DFT results

Within HSE06 ΔSCF on r²SCAN+rVV10 geometries, a surface Ga atom (bonded to 4 O, and to Cl of the adsorbate; 1.9 Å below the adsorbate-free surface's top heavy atom) beside intact adsorbed BCl3 on bare, unpassivated amorphous InGaZnO4 (coverage 0.86 per nm²) (remark: its lab check passed, but had no case like this; one small patch, and a learned potential made the glass; partly dissociated, with a bond stretched by over 18%; its calibration, in a metal, may not carry over; at best metastable, as a reacted form is lower) is found to have an EB(Ga 2p3/2) (adsorbate-free surface E_vac = 0, calibrated to one experimental line) of 1123.79 eV.
Within HSE06 ΔSCF on r²SCAN+rVV10 geometries, a surface Ga atom (bonded to 5 O; 1.7 Å below the adsorbate-free surface's top heavy atom) beside the adsorbed product of the step HfCl4 → HfCl3* + Cl* on bare β-Ga2O3(010) (coverage 0.73 per nm²) (remark: its lab check passed, but had no case like this; the surface is metastable, as it has a lower form; its calibration, in a metal, may not carry over; the product may have lower forms) is found to have an EB(Ga 2p3/2) (adsorbate-free surface E_vac = 0, calibrated to one experimental line) of 1124.07 eV.
Within HSE06 ΔSCF on r²SCAN+rVV10 geometries, a Ga atom (bonded to 2 C and Cl) of gaseous chlorodimethylgallium (GaMe2Cl) (isolated molecule) (remark: its lab check passed, but lacked some of these elements; its calibration, in a metal, may not carry over) is found to have a Ga 2p3/2 CEBE (vs. vacuum, calibrated to one measured line) of 1124.25 eV.
Within r²SCAN ΔSCF on r²SCAN+rVV10 geometries, a Ga atom (in C4H10Ga; bonded to 2 C, and to 2 Si and 2 Ti of the surface) of reacted GaEt3 (split into C4H10Ga (on Si and Ti) and C2H5 (on Si and Ti)) on TiSi2(001) (Strukturbericht C54, clean surface) (coverage 0.64 per nm²) (remark: its lab check passed, but had no case like this; the thin slab distorts; the surface is metastable, as it has a lower form; its calibration, in a metal, may not carry over; other products may be lower) is found to have a Ga 2p3/2 BE (vs. EF, one-point calibration to experiment) of 1116.58 eV.
A surface Ga atom (bonded to 3 N, and to N of the adsorbate; 0.1 Å above the adsorbate-free surface's top heavy atom) beside the adsorbed product of the step SiMe3(NMe2) → SiMe3* + NMe2* on bare GaN(10-10) (coverage 1.01 per nm²) was studied in HSE06 ΔSCF on r²SCAN+rVV10 geometries (remark: its lab check passed, but had no case like this; its calibration, in a metal, may not carry over; the product may have lower forms), where its EB(Ga 2p3/2) (adsorbate-free surface E_vac = 0, calibrated to one experimental line) equals 1121.72 eV.
Within r²SCAN ΔSCF on r²SCAN+rVV10 geometries, a Ga atom (bonded to H and 3 Cl) of intact adsorbed GaCl3 on silicon (100) surface in the 2×1 reconstruction with one hydrogen atom bonded to each dimer atom (coverage 0.85 per nm²) (remark: its lab check passed, but had no case like this; its calibration, in a metal, may not carry over; at best metastable, as a reacted form is lower) is found to have an EB(Ga 2p3/2) (adsorbate-free surface E_vac = 0, calibrated to one experimental line) of 1123.29 eV.
Within PBEsol ΔSCF on r²SCAN+rVV10 geometries, a Ga atom (in C2H5Ga; bonded to C, and to 3 Ru of the surface) of reacted GaEt3 (split into C2H5Ga (on Ru) and 2 × C2H5 (on Ru)) on Ru(0001) (clean surface) (coverage 0.99 per nm²) (remark: its lab check passed, but had no case like this; its calibration, in a metal, may not carry over; other products may be lower) is found to have a Ga 2p3/2 BE (vs. EF, one-point calibration to experiment) of 1115.95 eV.
A Ga atom (in C2H6Ga; bonded to 2 C, and to 2 Ni of the surface) of reacted GaMe3 (split into C2H6Ga (on Ni) and CH3 (on Al and Ni)) on pristine NiAl (110) facet (coverage 1.08 per nm²) was studied in r²SCAN ΔSCF on r²SCAN+rVV10 geometries (remark: its lab check passed, but had no case like this; its calibration, in a metal, may not carry over; other products may be lower), where its Ga 2p3/2 BE (vs. EF, one-point calibration to experiment) equals 1116.15 eV.
Within r²SCAN ΔSCF on r²SCAN+rVV10 geometries, a Ga atom (in C2H8GaHfO3; bonded to 2 O and 2 C) of the adsorbed product of the step Hf-O-H* + GaMe3 → Hf-O-GaMe2* + CH4 (earlier: HfCl4 binds at O-H and loses Cl as HCl, then H2O replaces the grafted group's Cl with OH, releasing HCl (three times)) on (101) face of alpha-cristobalite SiO2 carrying 4.9 hydroxyls per square nanometre as single silanols (coverage 0.61 per nm²) (remark: its lab check passed, but had no case like this; its calibration, in a metal, may not carry over; the product may have lower forms) is found to have an EB(Ga 2p3/2) (adsorbate-free surface E_vac = 0, calibrated to one experimental line) of 1122.86 eV.
Within RPBE ΔSCF on r²SCAN+rVV10 geometries, a Ga atom (in C2H5Ga; bonded to C, and to 2 Ru and 2 Al of the surface) of reacted GaEt3 (split into C2H5Ga (on Al and Ru) and 2 × C2H5 (on Ru)) on pristine RuAl (110) facet (coverage 1.00 per nm²) (remark: its lab check passed, but had no case like this; its calibration, in a metal, may not carry over; other products may be lower) is found to have a Ga 2p3/2 BE (vs. EF, one-point calibration to experiment) of 1116.00 eV.
Within PBEsol ΔSCF on r²SCAN+rVV10 geometries, a Ga atom (bonded to 3 C, and to N of the surface) of intact adsorbed GaEt3 on amorphous Si3N4 with 4.3 NH2 and 4.3 NH per nm² (coverage 0.86 per nm²) (remark: its lab check passed, but had no case like this; one small patch, and a learned potential made the glass; the surface is metastable, as it has a lower form; its calibration, in a metal, may not carry over) is found to have an EB(Ga 2p3/2) (adsorbate-free surface E_vac = 0, calibrated to one experimental line) of 1119.93 eV.
A Ga atom (bonded to 3 C) of gaseous triethylgallium (GaEt3) (isolated molecule) was studied in PBEsol ΔSCF on r²SCAN+rVV10 geometries (remark: its lab check passed, but lacked some of these elements; its calibration, in a metal, may not carry over), where its Ga 2p3/2 CEBE (vs. vacuum, calibrated to one measured line) equals 1122.66 eV.
bare GaP(110) was studied in PBEsol ΔSCF on r²SCAN+rVV10 geometries (remark: its calibration, in a metal, may not carry over), where its Ga 2p3/2 binding energy (interior line, about 4 Å deep, referenced to the vacuum level, calibrated to one measured line) equals 1121.88 eV.
Within PBEsol ΔSCF on r²SCAN+rVV10 geometries, a Ga atom (in C2H5Ga; bonded to C, and to O and 2 Ir of the surface) of reacted GaEt3 (split into C2H5Ga (on Ir and O), C2H5 (on O) and C2H5 (on Ir)) on 0.25 ML O(fcc)/Ir(111)-(2×2) (coverage 0.98 per nm²) (remark: its lab check passed, but had no case like this; its calibration, in a metal, may not carry over; other products may be lower) is found to have a Ga 2p3/2 BE (vs. EF, one-point calibration to experiment) of 1116.06 eV.
A Ga atom (bonded to 6 O) of gaseous tris(acetylacetonato)gallium (Ga(acac)3) (isolated molecule) was studied in r²SCAN ΔSCF on r²SCAN+rVV10 geometries (remark: its lab check passed, but lacked some of these elements; its calibration, in a metal, may not carry over), where its Ga 2p3/2 CEBE (vs. vacuum, calibrated to one measured line) equals 1122.53 eV.
Within HSE06 ΔSCF on r²SCAN+rVV10 geometries, a Ga atom (bonded to 3 C) of gaseous tris(tert-butyl)gallium (Ga(tBu)3) (isolated molecule) (remark: its lab check passed, but lacked some of these elements; its calibration, in a metal, may not carry over) is found to have a Ga 2p3/2 CEBE (vs. vacuum, calibrated to one measured line) of 1122.49 eV.